Computed values

Crystal; Symmetry; Case; Method; min. optical phonon freq. at Γ (imag. as negative) [cm-1]
tetragonal ordered In0.25Ga0.5Al0.25Sb; I-4, tetragonal; ε_[110] = +1%, uniaxial; DFT (PBEsol); 48.36